First-principles data

With r²SCAN, we obtain for the (11-20) surface of VCoSi (R-3m) (5.6 Å film) a mean nearest-neighbour distance of 2.279 angstrom, a geometric slab thickness excluding atomic radii of 4.052 angstrom and a separation of the closest pair of atoms of 2.230 angstrom.

Calculations on FeZnPO<sub>5</sub> (P-1, No. 2) with HSE06 yield a calculated widest gap in the density of states around E<sub>F</sub> of 3.380 eV, a calculated HOMO-LUMO gap of 3.380 eV and a highest spin moment of any atom of 4.102 Bohr magnetons.

With r²SCAN, we obtain for a (0 0 1) slab of Bi<sub>2</sub>In<sub>3</sub>La (C2/c, No. 15) (t<sub>film</sub> = 13.8 Å) a calculated energy gap of 0.00 eV.

Calculations on the (100) surface of MoNiSi (Pnma) (6.0 Å film) with PBEsol (remark: doubtful: this method may have relaxed the cell to another structure than the given one) yield a density of states within about 0.2 eV of the Fermi energy of 0.822 states/eV per atom.

Calculations on ordered NbMnNiAl<sub>0.25</sub>Ga<sub>0.75</sub> (P-43m, No. 215) with r²SCAN yield a ΔH<sub>f</sub> of -0.14 eV/atom.

Calculations on InAlAsSb (Pmmn) with LDA yield a density of states within about 0.2 eV of the Fermi energy of 0.388 states/eV per atom.

Calculations on Sc substituting for Lu in fergusonite LuNbO4 (C2/c) (1 in 4) with r²SCAN yield a calculated widest gap in the density of states around E<sub>F</sub> of 3.991 eV and a calculated HOMO-LUMO gap of 3.991 eV.

Calculations on a lead dopant on a gallium site (Pb<sub>Ga</sub>) in GaZnSc<sub>2</sub> (P4/mmm, No. 123) (substitution level 1/8) with r²SCAN yield a unit-cell edge length a of 4.730 angstrom, a lattice parameter c of 3.367 angstrom, an avg. dopant–NN distance (8 neighbors) of 2.997 angstrom and a relative change in volume per atom of 1.886 %.

Calculations on a beryllium dopant on a magnesium site (Be<sub>Mg</sub>) in ordered Mg<sub>0.25</sub>Cd<sub>0.5</sub>Zn<sub>0.25</sub>Te (Pmm2, No. 25) (substitution level 1/4) with PBEsol yield a calculated widest gap in the density of states around E<sub>F</sub> of 1.152 eV and a calculated HOMO-LUMO gap of 1.152 eV.

Calculations on a neutral calcium vacancy defect (Vac<sub>Ca</sub>) in Mg<sub>2</sub>CaS<sub>3</sub> (Immm, No. 71) (30-site supercell) with r2SCANh yield a calculated HOMO-LUMO gap of 0.000 eV.

With PET-OMat-S (machine-learned potential), we obtain for a tellurium dopant on a silicon site (Te<sub>Si</sub>) in Ba<sub>3</sub>SiO<sub>5</sub> (tribarium silicate) (I4/mcm, No. 140) (substitution level 1/4) a substitutional energy of 6.62 eV.

With HSE06, we obtain for a (1 0 0) slab of SnFr<sub>2</sub>I<sub>4</sub> (I4/mmm, No. 139) (t<sub>film</sub> = 12.3 Å) a surface energy γ of 0.04 J/m2.

Calculations on a (0 1 0) slab of IrSiTe (P2<sub>1</sub>/c, No. 14) (t<sub>film</sub> = 9.4 Å) with HSE06 yield a calculated E<sub>g</sub> (direct) of 0.537 eV.

Calculations on ordered Ge<sub>0.75</sub>Si<sub>0.25</sub> (R3m, No. 160) with HSE06 yield a calculated widest gap in the density of states around E<sub>F</sub> of 1.040 eV and a calculated HOMO-LUMO gap of 1.040 eV.

Calculations on CoTa<sub>4</sub>Si (I422, No. 97) with WC yield a density of states within about 0.4 eV of the Fermi energy of 0.839 states/eV per atom.

With r²SCAN, we obtain for SnVGe (P3<sub>2</sub>12, No. 153) an atomic volume of 17.2 Å³ per atom.